[ωB97M-V//ωB97X-D3(BJ)] gaseous Y(NH2)(NMe2)2, name: amidobis(dimethylamido)yttrium: N 2p character of the vertically ionized orbital = 73 %, H 1s character of the vertically ionized orbital = 18 %, root-mean-square orbital radius r_rms of the electron removed by vertical ionization = 1.8 Å
[ωB97M-V//ωB97X-D3(BJ)] gaseous ScCl2(NiPr2), name: dichloro(diisopropylamido)scandium: N 2p character of the vertically ionized orbital = 67 %, H 1s character of the vertically ionized orbital = 9 %, C 2p character of the vertically ionized orbital = 8 %, Sc 3d character of the vertically ionized orbital = 6 %, Cl 3p character of the vertically ionized orbital = 4 %, root-mean-square orbital radius r_rms of the electron removed by vertical ionization = 1.7 Å
[ωB97M-V//ωB97X-D3(BJ)] gaseous Sb(NEtMe)2(OH), name: bis(ethylmethylamido)(hydroxo)antimony: N 2p character of the vertically ionized orbital = 66 %, H 1s character of the vertically ionized orbital = 13 %, Sb 5p character of the vertically ionized orbital = 8 %, C 2p character of the vertically ionized orbital = 5 %, root-mean-square orbital radius r_rms of the electron removed by vertical ionization = 1.9 Å
[ωB97M-V//ωB97X-D3(BJ)] gaseous Mg(OH)(Me-amd), name: (N,N'-dimethylacetamidinato)(hydroxo)magnesium: N 2p character of the vertically ionized orbital = 87 %, H 1s character of the vertically ionized orbital = 10 %, root-mean-square orbital radius r_rms of the electron removed by vertical ionization = 1.8 Å
[ωB97M-V//ωB97X-D3(BJ)] gaseous SeMe(NiPr2), name: (diisopropylamido)(methyl)selenium: N 2p character of the vertically ionized orbital = 67 %, C 2p character of the vertically ionized orbital = 17 %, Se 4p character of the vertically ionized orbital = 5 %, root-mean-square orbital radius r_rms of the electron removed by vertical ionization = 1.7 Å
[ωB97M-V//ωB97X-D3(BJ)] gaseous AsH2(hmds), name: (bis(trimethylsilyl)amino)arsine: N 2p character of the vertically ionized orbital = 62 %, C 2p character of the vertically ionized orbital = 20 %, H 1s character of the vertically ionized orbital = 9 %, root-mean-square orbital radius r_rms of the electron removed by vertical ionization = 2.0 Å